DFT results

Task: estimate the HSE06 result for Ti substituting for Ag in AgBC4N4 [P-43m] (1 in 4) (remark: doubtful: the run may have ended in a false, metastable or unconverged electronic or spin state).
Answer: computed gap between filled and empty levels 0.353 eV

Q: What does HSE06 give for a Ru_Mo center in tetragonal barium molybdate (substituted fraction x = 1/8)?
A: The computed gap between filled and empty levels is 2.551 eV, the net spin moment of the cell is 2 μB and the largest spin moment on one atom is 0.949 μB.

Q: What does optB88-vdW give for Hg substituting for Ag in AgAlTe2 [I-42d] (1 in 8)?
A: The computed gap between filled and empty levels is 0.000 eV.

Task: estimate the r2SCAN+rVV10+SOC result for a P_Se center in PbSnSSe [P2_1/m] (substituted fraction x = 1/8).
Answer: computed gap between filled and empty levels 0.000 eV

Q: What does MS0 give for TiMo2Se2Te4 [P3m1]?
A: The computed gap between filled and empty levels is 0.000 eV.

Q: What does LDA give for an I_S center (site 2 of 3) in silver tetrathiophosphate [Pmn2_1] (substituted fraction x = 1/16)?
A: The computed gap between filled and empty levels is 0.000 eV.

Q: What does HSE06 give for Ge substituting for As in BaMgAsH [P3m1] (1 in 9)?
A: The computed gap between filled and empty levels is 1.025 eV, the net spin moment of the cell is 1 μB and the largest spin moment on one atom is 0.341 μB.

Task: estimate the HSE06 result for LaPd6In [P4/mmm].
Answer: computed gap between filled and empty levels 0.000 eV